First-principles data

crystal & symmetry & case & method & remark & result & observed \\
\hline
rhombohedral Al6C3N2 & R-3m, no. 166 & S_N center, 1 out of 6 & hybrid DFT (HSE06) & doubtful & theoretical largest gap near EF 0.791 eV; net magnetic moment of the simulation cell (spin only) 0.342 Bohr magnetons; maximum spin magnetic moment on a single atom 0.007 Bohr magnetons & - \\
BaSrTi2O6 & I4mm & neutral Ti vacancy, 30-atom cell & PBE0 & - & theoretical largest gap near EF 2.711 eV; theoretical occupied-unoccupied gap 0.000 eV & Ba0.5Sr0.5TiO3 (alloy, Pm-3m): optical gap = 3.2 eV (film, spin-coated at 8000 rpm on Si, annealed at 850 C, Tauc plot from reflectance) \\
cubic hafnium orthosilicate & F-43m, no. 216 & Ag_Si center, 1 out of 4 & DFT (r2SCAN) & - & theoretical largest gap near EF 2.476 eV; theoretical occupied-unoccupied gap 0.022 eV & undoped HfSiO4 (amorphous): band gap = 6.0 eV \\
monoclinic GeSi6 & Cm, no. 8 & C_Ge center (site 2 of 2), 1 out of 6 & DFT (r2SCAN) & doubtful: the k-points may have missed a band edge, or a crossing of bands & theoretical largest gap near EF 0.766 eV; theoretical occupied-unoccupied gap 0.766 eV & - \\
hexagonal MoSeTe & P-6m2, no. 187 & - & optB88-vdW & - & theoretical largest gap near EF 0.353 eV; theoretical occupied-unoccupied gap 0.353 eV & - \\
monoclinic selenium disulfide & C2, no. 5 & - & PBE+D3(BJ) & - & theoretical largest gap near EF 1.369 eV; theoretical occupied-unoccupied gap 1.369 eV & - \\
orthorhombic Na3AlP2 & Ibam, no. 72 & - & WC & - & theoretical largest gap near EF 1.408 eV; theoretical occupied-unoccupied gap 1.408 eV & - \\
Mo4S7Se & P3m1 & - & r²SCAN+D3(BJ) & - & theoretical largest gap near EF 0.699 eV; theoretical occupied-unoccupied gap 0.699 eV & - \\
rhombohedral ordered Al0.5In0.5GaO3 & R3, no. 146 & Sn_Ga center (site 1 of 2), 1 out of 8 & AM05 & - & theoretical largest gap near EF 2.327 eV; theoretical occupied-unoccupied gap 0.000 eV & - \\
MgCuO2 & P21/m & N substituting for O (site 4 of 4), 12.5% N & hybrid DFT (HSE06) & doubtful: a missing or small moment may come from starting with too little spin, or none & theoretical largest gap near EF 0.533 eV; theoretical occupied-unoccupied gap 0.000 eV; net magnetic moment of the simulation cell (spin only) 1 Bohr magnetons; maximum spin magnetic moment on a single atom 0.726 Bohr magnetons & - \\
Bi2GeO5 & Cmc21 & neutral F interstitial, 32-atom cell & hybrid DFT (HSE06) & - & theoretical largest gap near EF 2.804 eV; theoretical occupied-unoccupied gap 0.978 eV; net magnetic moment of the simulation cell (spin only) 1 Bohr magnetons; maximum spin magnetic moment on a single atom 0.299 Bohr magnetons & Bi2GeO5 (orthorhombic, Cmc21): optical gap = 3.35 eV (powder, nanostructure, from absorption edge near 370 nm, nanosheet microflowers, UV-vis diffuse reflectance) \\
Lu3GaO6 & R-3 & neutral Ga vacancy (site 2 of 2), 40-atom cell & hybrid DFT (HSE06) & - & theoretical largest gap near EF 4.724 eV; theoretical occupied-unoccupied gap 0.000 eV; net magnetic moment of the simulation cell (spin only) 3 Bohr magnetons; maximum spin magnetic moment on a single atom 0.374 Bohr magnetons & - \\
tetragonal sodium perrhenate & I4_1/a, no. 88 & N_O center, 12.5% N-doped & HSEsol & - & theoretical largest gap near EF 2.098 eV; theoretical occupied-unoccupied gap 1.661 eV; net magnetic moment of the simulation cell (spin only) 1 Bohr magnetons; maximum spin magnetic moment on a single atom 0.534 Bohr magnetons & - \\
trigonal ordered AlAs0.5Sb0.5 & P3m1, no. 156 & neutral V_Sb center, 36-atom simulation cell & WC & - & theoretical largest gap near EF 0.300 eV; theoretical occupied-unoccupied gap 0.000 eV & - \\
HfZrO4 & Pban & neutral Hf vacancy, 24-atom cell & DFT-PBE & - & theoretical largest gap near EF 2.992 eV; theoretical occupied-unoccupied gap 0.264 eV & - \\
Sn2PtSSe5 & - & In_Sn center (next to 1 S and 5 Se) in a sheet, 25% In-doped & DFT-PBE & - & theoretical largest gap near EF 0.851 eV; theoretical occupied-unoccupied gap 0.000 eV & - \\